## thermal Ru ALD on Ru(0001) with the precursor Ru(cod)(CO)₃ followed by HI as the first co-reactant and H₂ as the second, doses: 10 Pa for 2 s then 100 Pa for 10 s then 100 Pa for 10 s, with 5 s purges, cod: 1,5-cyclooctadiene
a mean-field microkinetic model on rev-vdW-DF2 (worse than guessing on published processes) results
remark: this model missed its lab check; the model has no sink for the precursor's carbon, so any that stays limits growth; no growth of Ru, with solid C favoured; that may be false, as this functional puts deposition too far uphill
net GPC (Ru, 200 °C): 0.00 atoms/nm²
net GPC (Ru, 300 °C): 0.00 atoms/nm²